Computed values

hydroxylated α-cristobalite SiO2(101) with 4.9 single silanols per nm², reaction O-Mn(EtCp)* + N2H4 → O-Mn(NHNH2)* + EtCpH (co-reactant's ligand exchange; following O-H* + Mn(EtCp)2 → O-Mn(EtCp)* + EtCpH; the grafted Mn is bonded to one O and one OH of the surface), periodic surface cell, 1.63 nm² | transition-state theory on RPBE//r²SCAN+rVV10 (remark: r2SCAN+rVV10 missed its lab check on barriers) | log10(k/s⁻¹) from the adsorbed state at 300 °C: 5.3 | log10(k/s⁻¹) from the adsorbed state at 400 °C: 6.3